Simulation summary

| formula | symmetry | system | method | remark | result | experimental value |
|---|---|---|---|---|---|---|
| Rb₃NbO₈ | I-42m | on the lattice of K3NbO8 | PBE0@PBE | - | theoretical bandgap 5.96 eV | - |
| Sn₅SSe₂Te₂ | Imm2 | +2% biaxial strain in the (100) plane | DFT (PBEsol) | - | cell parameter a 4.210 Å; lattice parameter b 6.196 Å; c lattice constant 21.80 Å; ρ 6.068 g/cm^3; mean nearest-neighbour distance 2.932 Å; minimum first-shell coordination distance d_min of S 2.819 Å | - |
| Ir₂PtNiSi₄ | Pm | - | DFT (r2SCAN) | - | near-Fermi-level density of states (DOS, window half-width ≈ 0.2 eV) 0.216 states/eV per atom | - |
| VNBr | - | sheet, on the lattice of NbNBr | RPBE | - | magnetic moment per atom 0.33 μ_B/atom | - |
| Mg2Zn2STe3 | Pm | +0.8% biaxial strain in the (001) plane | DFT (PBEsol) | - | distance from magnesium to the furthest atom in its first coordination sphere 2.760 Å; out-of-plane strain normal to (001) -0.542 % | - |
| Cd₂SeTe | P4/nmm | started as Pmn21 | rev-vdW-DF2 | - | near-Fermi-level density of states (DOS, window half-width ≈ 0.2 eV) 0.352 states/eV per atom; energy difference ΔE with respect to the P4/nmm phase -0.16 meV/atom | - |
| CdHgZn₂Te₄ | R3m | +0.75% biaxial strain in the (0001) plane | DFT (PBEsol) | doubtful: the gap is so narrow that the bands may be inverted | effective mass of electrons 0.03 mₑ | - |
| In₂GaSb₃ | I-4m2 | +3% biaxial strain in the (001) plane, other dimensions held | PET-OMat-S (machine-learned potential) | - | E(ε) − E(0) 15.20 meV/atom; average of the two in-plane principal stresses (tension taken as positive) 2.200 GPa | - |
| pyrochlore Bi2Sn2O7 | Fd-3m | - | DFT (LDA) | - | reciprocal of the direction-averaged inverse hole effective mass 3.116 mₑ | - |
| V₂HfMoSe₈ | Cmmm | - | DFT (PBE) | - | cell volume per atom 22.7 Å³/atom | - |
| HfTiGeSi₃ | C2 | +0.5% uniaxial strain along [100] | DFT (r2SCAN) | - | theoretical bandgap 0.00 eV | - |
| InAlO3 | R3m | - | PBE+D3(BJ) | - | lowest zone-center optical phonon frequency (negative if imaginary) 57.98 1/cm | - |
| tetragonal SnO | - | +0.8% uniaxial strain along [001] | PBE+D3(BJ) | - | cell parameter a 3.836 Å; c lattice constant 4.786 Å; ρ 6.353 g/cm^3; mean nearest-neighbour distance 2.244 Å; minimum first-shell coordination distance d_min of Sn 2.244 Å; distance from tin to the furthest atom in its first coordination sphere 2.244 Å | unstrained SnO (tP4, P4/nmm): density = 6.45 g/cm³; unstrained SnO (tetragonal PbO (B10) type, P4/nmm): a = 3.804, c = 4.826 Å |
| LaH₃ | Fm-3m | -1% uniaxial strain along [110] | revPBE | without LO-TO splitting | highest Γ-point phonon frequency 943 1/cm | - |
| Ga₅P₄As | R3m | - | PET-MAD-S 1.6+D3(BJ) (machine-learned potential) | - | G_Hill 48.17 GPa; E_VRH 119.8 GPa; second-order elastic constant C11 150.7 GPa; second-order elastic constant C12 46.02 GPa; second-order elastic constant C13 36.15 GPa; second-order elastic constant C33 162.0 GPa | - |
| tetragonal PbTiO3 | P4mm | -0.75% uniaxial strain along [001] | DFT (PBE) | without LO-TO splitting | highest Γ-point phonon frequency 747 1/cm | unstrained PbTiO3 (tetragonal, P4mm): highest zone-centre phonon = 794 cm⁻¹ (single crystal, A1(LO3) mode, Raman) |
| FeCo₂Ni | P-6m2 | - | DFT (PBEsol) | - | cell parameter a 2.456 Å; c lattice constant 8.102 Å; ρ 9.117 g/cm^3; mean nearest-neighbour distance 2.448 Å | - |
| TiTa2V5C4 | P3m1 | - | SevenNet-l3i5 (machine-learned potential) | - | lowest zone-center optical phonon frequency (negative if imaginary) 42.25 1/cm | - |
| BiPO₅ | Cc | - | DFT (PBE) | - | ρ 5.143 g/cm^3; mean nearest-neighbour distance 1.614 Å; cell parameter a 5.214 Å; lattice parameter b 17.96 Å; c lattice constant 4.548 Å; conventional unit-cell parameter β 104.0 degrees | - |
| Ti₃CN₂ | P-3m1 | - | PET-OMAD-S (machine-learned potential) | - | G_Hill 175.4 GPa; E_VRH 430.8 GPa; second-order elastic constant C11 489.6 GPa; second-order elastic constant C12 141.0 GPa; second-order elastic constant C13 164.7 GPa; second-order elastic constant C33 457.0 GPa | - |
| CsCoHfF₇ | Cmcm | - | PBE+U | - | maximum local spin moment 2.810 μ_B | - |
| hexagonal La₂O₃ | - | - | WC | doubtful: it includes the strain energy of another functional's geometry | energy difference ΔE with respect to the Ia-3 phase -5.02 meV/atom | - |
| Y₂Sc₂BN₅ | I4/mmm | - | PET-OMAD-S (machine-learned potential) | without LO-TO splitting | highest Γ-point phonon frequency 1156 1/cm | - |
| NbP | I4₁md | - | LAK | - | cell volume per atom 16.6 Å³/atom | - |
| CdI₂ | - | nanosheet, -1% biaxial strain in its plane | DFT (PBE) | doubtful | reciprocal of the direction-averaged inverse hole effective mass 2.620 mₑ | - |
| WMo₂ReS₈ | P3m1 | - | PBE+D3(BJ) | - | cell parameter a 3.149 Å; c lattice constant 24.01 Å; ρ 6.592 g/cm^3; mean nearest-neighbour distance 2.400 Å; minimum first-shell coordination distance d_min of W 2.407 Å; distance from tungsten to the furthest atom in its first coordination sphere 2.408 Å | - |
| cubic BaZrO3 | Pm-3m | +1.5% biaxial strain in the (001) plane | DFT (PBE) | - | theoretical bandgap 3.00 eV | unstrained BaZrO3 (cubic perovskite, Pm-3m): band gap = 5.3 eV |
| KLaSn₂O₆ | P4/mmm | started as Cm | DFT (r2SCAN) | - | ρ 6.346 g/cm^3; mean nearest-neighbour distance 2.183 Å; cell parameter a 4.050 Å; c lattice constant 8.158 Å; d_min(Sn–any atom) 2.003 Å | - |
| ZrTiO4 | Cmmm | -1% biaxial strain in the (001) plane | PET-OMAD-S+D3(BJ) (machine-learned potential) | - | cell volume per atom 11.2 Å³/atom | - |
| NaLiAsPN₄ | I-4 | +1.5% uniaxial strain along [001] | DFT (PBEsol) | - | cell parameter a 4.924 Å; c lattice constant 7.250 Å; ρ 3.625 g/cm^3; mean nearest-neighbour distance 1.821 Å; minimum first-shell coordination distance d_min of N 1.649 Å; distance from nitrogen to the furthest atom in its first coordination sphere 1.811 Å | - |
| bcc Ba | - | - | DFT (PBEsol) | - | near-Fermi-level density of states (DOS, window half-width ≈ 0.2 eV) 1.213 states/eV per atom; ⟨vF⟩ 4.010 10⁵ m/s; G_Hill 6.39 GPa; E_VRH 15.59 GPa; second-order elastic constant C11 12.85 GPa; second-order elastic constant C12 7.46 GPa | shear modulus = 4.8 GPa (bcc (A2), 298 K), Young's modulus = 12.4 GPa (bcc), C11 = 12.6 GPa (single crystal), C12 = 8 GPa (single crystal) |
| InGaSe2 | P-6m2 | - | PBE+D3 | - | cell volume per atom 27.4 Å³/atom | - |